When Be on Ge's site in rutile GeO2 (P42/mnm) (in the growth that favours it most, with chemical potentials relative to the elements of -4.9 eV for Be and -3.25 eV for Ge) is calculated with r2SCAN with HSE06 band edges (remark: not checked against measurements), the charge-state 0 formation energy (EF at the VB maximum) is 5.45 eV, the charge-state -1 formation energy (EF at the VB maximum) is 5.54 eV, the charge-state -2 formation energy (EF at the VB maximum) is 6.97 eV and the midgap formation energy is 3.21 eV. We ran r2SCAN+rVV10 with HSE06 band edges on Au on Cd's site in Mg3CdTe4 (P-43m) (an ordered alloy, with chemical potentials relative to the elements of 0 eV for Au and 0 eV for Cd) (remark: an unsure finite-size correction; not checked against measurements) and found that its charge-state +3 formation energy (EF at the VB maximum) is 2.62 eV. We ran r2SCAN with HSE06 band edges + a hydrogenic model with r2SCAN's band mass on erbium replacing magnesium in ordered Mg₀.₅Zn₀.₅O (Pmc2₁, #26) (ordered alloy, μ(Er) = 0 eV, μ(Mg) = 0 eV, with μ = 0 for each pure element) (remark: the guest's 4f shell is frozen; not checked against measurements) and found that its charge-state 0 formation energy (EF at the VB maximum) is -0.45 eV. When silicon in an interstitial position in ordered ZnSe₀.₂₅S₀.₇₅ (P4̄3m, #215) (ordered phase of the alloy, optimal growth conditions for incorporation, Si chemical potential 0 eV relative to its elemental reference) is calculated with r2SCAN with HSE06 band edges (remark: a lower state may be missing; an unsure finite-size correction; not checked against measurements), the charge-state +3 formation energy (EF at the VB maximum) is 0.95 eV. We ran r2SCAN with HSE06 band edges on lithium replacing bismuth in Aurivillius-phase Bi₂O₉SrTa₂ (Cmc2₁, #36) (growth conditions chosen to minimise the dopant's formation energy, chemical potentials of -2.85 eV (Li) and -1.66 eV (Bi) referenced to the elements) (remark: not checked against measurements) and found that its charge-state +4 formation energy (EF at the VB maximum) is 0.03 eV, its charge-state +3 formation energy (EF at the VB maximum) is -0.28 eV, its charge-state +2 formation energy (EF at the VB maximum) is 0.68 eV, its charge-state +1 formation energy (EF at the VB maximum) is 1.98 eV, its charge-state -2 formation energy (EF at the VB maximum) is 5.23 eV and its midgap formation energy is 1.47 eV. We ran HSE06 on Ir on Ge's site in Ge4SeS3 (P-1) (an ordered alloy, on the 2i site with 2 S + 1 Se neighbours at a mean 2.48 Å, with the pure elements as reservoirs) (remark: a hybrid suits this metal reservoir poorly; not checked against measurements) and found that its charge-state -3 formation energy (EF at the VB maximum) is 3.90 eV. We ran r2SCAN with HSE06 band edges on sodium in an interstitial position in ordered In₀.₅Al₀.₅P (P4̄m2, #115) (growth conditions chosen to minimise the dopant's formation energy, Na chemical potential -0.6 eV referenced to the element) (remark: a lower state may be missing; not checked against measurements) and found that its charge-state +1 formation energy (EF at the VB maximum) is 0.06 eV and its midgap formation energy is 1.19 eV. We ran r2SCAN+rVV10 with HSE06 band edges on iron replacing bismuth in BiSbTe₃ (P2/m, #10) (atomically ordered alloy, growth limit most favourable to defect formation, iron and bismuth chemical potentials of -0.1 and -0.52 eV, respectively, measured from the elements) (remark: an unsure finite-size correction; not checked against measurements) and found that its charge-state 0 formation energy (EF at the VB maximum) is 0.68 eV, its charge-state -1 formation energy (EF at the VB maximum) is 0.85 eV and its midgap formation energy is 0.55 eV. We ran r2SCAN with HSE06 band edges on bismuth replacing tellurium in paratellurite (O₂Te) (growth conditions chosen to minimise the dopant's formation energy, chemical potentials of -2 eV (Bi) and -0.97 eV (Te) referenced to the elements) (remark: not checked against measurements) and found that its charge-state +1 formation energy (EF at the VB maximum) is 0.27 eV, its charge-state -1 formation energy (EF at the VB maximum) is 2.36 eV and its midgap formation energy is 0.28 eV. We ran r2SCAN+rVV10 with HSE06 band edges on interstitial Pt in monoclinic As2Se3 (P21/c) (in the growth that favours it most, with chemical potentials relative to the elements of -1.24 eV for Pt) (remark: a lower state may be missing; not checked against measurements) and found that its charge-state +2 formation energy (EF at the VB maximum) is 0.16 eV, its charge-state +1 formation energy (EF at the VB maximum) is 1.14 eV, its charge-state 0 formation energy (EF at the VB maximum) is 1.74 eV, its charge-state -1 formation energy (EF at the VB maximum) is 3.42 eV, its charge-state -2 formation energy (EF at the VB maximum) is 4.98 eV and its charge-state -4 formation energy (EF at the VB maximum) is 9.45 eV. We ran r2SCAN with HSE06 band edges on interstitial Ta in InAl3As4 (P-43m) (an ordered alloy, in the growth that favours it most, with chemical potentials relative to the elements of -0.49 eV for Ta) (remark: a lower state may be missing; an unsure finite-size correction; not checked against measurements) and found that its charge-state +5 formation energy (EF at the VB maximum) is 2.66 eV, its charge-state +4 formation energy (EF at the VB maximum) is 2.55 eV and its charge-state +3 formation energy (EF at the VB maximum) is 2.23 eV. When yttrium replacing gallium in ordered Ga₀.₂₅Al₀.₇₅P (P4̄3m, #215) (atomically ordered alloy, growth limit most favourable to defect formation, yttrium and gallium chemical potentials of -2.7 and 0 eV, respectively, measured from the elements) is calculated with r2SCAN with HSE06 band edges (remark: not converged with the cell's size; the defect may not keep this charge in a larger cell; not checked against measurements), the charge-state +1 formation energy (EF at the VB maximum) is 2.65 eV. We ran r2SCAN with HSE06 band edges on chromium in an interstitial position in zinc-blende BP (growth conditions chosen to minimise the dopant's formation energy, Cr chemical potential -0.51 eV referenced to the element) (remark: a lower state may be missing; the defect may not keep this charge in a larger cell; an unsure finite-size correction; not checked against measurements) and found that its charge-state +3 formation energy (EF at the VB maximum) is 4.40 eV. When interstitial Co in Al7BN8 (Cm) (an ordered alloy, in the growth that favours it most, with chemical potentials relative to the elements of 0 eV for Co) is calculated with r2SCAN with HSE06 band edges (remark: a lower state may be missing; an unsure finite-size correction; not checked against measurements), the charge-state +3 formation energy (EF at the VB maximum) is -1.17 eV. When fluorine in an interstitial position in B-Nb₂O₅ (C2/c, #15) (growth conditions chosen to minimise the dopant's formation energy, F chemical potential -2.84 eV referenced to the element) is calculated with r2SCAN with HSE06 band edges (remark: a lower state may be missing; not checked against measurements), the charge-state 0 formation energy (EF at the VB maximum) is 3.33 eV and the charge-state -1 formation energy (EF at the VB maximum) is 4.79 eV. We ran r2SCAN with HSE06 band edges on rhenium replacing calcium in fluorite CaF₂ (growth conditions chosen to minimise the dopant's formation energy, chemical potentials of 0 eV (Re) and -6.83 eV (Ca) referenced to the elements) (remark: not checked against measurements) and found that its charge-state +2 formation energy (EF at the VB maximum) is -6.43 eV, its charge-state +1 formation energy (EF at the VB maximum) is -2.01 eV, its charge-state 0 formation energy (EF at the VB maximum) is 4.77 eV, its charge-state -1 formation energy (EF at the VB maximum) is 11.97 eV, its charge-state -2 formation energy (EF at the VB maximum) is 19.50 eV and its midgap formation energy is 2.71 eV.